Simulation summary

We ran r2SCAN+rVV10 on a film of Zr$_{3}$O(0001) on AlN(11$\bar{2}$0) and found that its shortest interatomic distance across the interface is 2.36 Å and its interface dipole Δ is 0.928 eV.
When a film of TaO$_{2}$(100) on SnSe(100) (Pnma) is calculated with r2SCAN+rVV10, the shortest interatomic distance across the interface is 2.34 Å and the interface dipole Δ is 1.21 eV.
When a film of ZrTe$_{3}$(001) on GaAs(110) is calculated with r2SCAN+rVV10, the shortest interatomic distance across the interface is 3.21 Å and the interface dipole Δ is -0.335 eV.
We ran r2SCAN+rVV10 on a film of FePt(001) on BeS(110) and found that its shortest interatomic distance across the interface is 2.26 Å and its interface dipole Δ is -0.0354 eV.